transition-state theory on rev-vdW-DF2//r2SCAN+rVV10 run on alpha-cristobalite SiO2 (101) surface, single silanol coverage 4.9 /nm², reaction O-H* + CoCp(CO)2 → O-Co(CO)2* + CpH (first ligand exchange), in-plane supercell area 1.63 nm² (remark: r2SCAN+rVV10 missed its lab check on barriers; a spin crossing wasn't calculated; the products lie above the transition state) finished: log10(k/s⁻¹) from the adsorbed state at 100 °C = -10.7, log10(k/s⁻¹) from the adsorbed state at 200 °C = -5.8, log10(k/s⁻¹) from the adsorbed state at 300 °C = -2.6, log10(k/s⁻¹) from the adsorbed state at 400 °C = -0.4
transition-state theory on RPBE//r2SCAN+rVV10 run on β-Si3N4(0001) surface with 6.0 F atoms and 6.0 NH groups per nm², etch step (*N)SiF3 + HF(g) + H2O(g) → *NH + H2O(g) + SiF4(g) (HF breaking the last Si-N back bond, with H2O as the proton's relay; once the site has reacted with 2 HF), A_cell = 1.50 nm² (remark: r2SCAN+rVV10 missed its lab check on barriers) finished: log10(k/s⁻¹) for barrier crossing from the adsorbed state at 25 °C = -12.2, log10(k/s⁻¹) for barrier crossing from the adsorbed state at 250 °C = -2.5